- reaction Ni(tmeda)Cl* + AlH3Cl* → NiH(tmeda)Cl* + AlH2Cl* on Al/Ni-terminated NiAl(110), tmeda: tetramethylethylenediamine: RPBE//rev-vdW-DF2 (remark: this method puts whole depositions too far uphill) ΔE_rxn (species adsorbed separately) -0.35 eV